F/NH-terminated β-Si3N4(0001) (6.0 F/nm², 6.0 NH/nm²), etch step (*N)SiF3 + HF(g) + NH3(g) → *NH + NH3(g) + SiF4(g) (HF breaking the last Si-N back bond, with NH3 as the proton's relay; once the site has reacted with 2 HF), computational cell spanning 1.50 nm² in the surface plane | HSE06-D3(BJ)//r2SCAN+rVV10 with a CCSD(T) cluster correction (remark: not checked against measurements) | co-adsorption energy of both molecules before reaction (negative if bound): -1.06 eV | reaction energy (from the separated reactants to the separated products): -0.79 eV | reaction energy (from the separated reactants to the adsorbed products, before desorption): -1.50 eV | desorption energy of both gaseous products: 0.71 eV